formula, symmetry, functional, remark, result
Li3Fe6Ge4, P6/mmm, r²SCAN, -, max. atomic moment 2.40 μB; magnetization 0.00 T; absolute spin polarisation at the Fermi level 0.0 %; FM stabilisation energy against the most favourable competing order -97 meV per magnetic atom
cubic B6Co21Os2, No. 225, r²SCAN, the magnetic order is undecided, max. atomic moment 2.05 μB; magnetization 1.19 T; absolute spin polarisation at the Fermi level 33 %
hexagonal Fe6Ge4NbSi2, No. 191, GGA-PBE, -, max. atomic moment 1.53 μB; magnetization 0.00 T; absolute spin polarisation at the Fermi level 0.0 %; FM stabilisation energy against the most favourable competing order -27 meV per magnetic atom
tetragonal Eu2H2N2Ru, No. 139, r²SCAN, -, max. atomic moment 6.30 μB; magnetization 1.58 T; absolute spin polarisation at the Fermi level 75 %
tetragonal Mn4N5W, No. 82, r²SCAN, -, max. atomic moment 3.35 μB; magnetization 0.00 T; absolute spin polarisation at the Fermi level 0.0 %; FM stabilisation energy against the most favourable competing order -334 meV per magnetic atom
Ca2CoTcO5, Pnma, r²SCAN, -, max. atomic moment 2.29 μB; magnetization 0.00 T; FM stabilisation energy against the most favourable competing order -132 meV per magnetic atom
tetragonal CoK2MnO4, No. 82, r2SCAN+U, -, max. atomic moment 3.06 μB; magnetization 0.00 T; absolute spin polarisation at the Fermi level 100 %
Y2Co11Ni6, R-3m, r²SCAN, -, max. atomic moment 1.93 μB; magnetization 1.06 T; absolute spin polarisation at the Fermi level 54 %; FM stabilisation energy against the most favourable competing order 91 meV per magnetic atom